DFT results

ordered ScTa₀.₅Nb₀.₅O₄ in P2, no. 3
functional: PBE
remark: doubtful: it includes the strain energy of another functional's geometry
ΔE_mix vs. P2/c ScNbO₄ and P2/c ScTaO₄: -0.044 meV atom⁻¹